Within r2SCAN, Hf₅Ge₃N in P6₃/mcm is found to have a number of electrons in occupied 2p states per N atom of 4.1 and an occupied N 2p band center relative to the Fermi level of -4.90 eV.